Simulation summary

Calculations on KLaHf2O6 (Amm2) with SevenNet-0 (machine-learned potential) yield a formation energy from the elements of -3.33 eV per atom.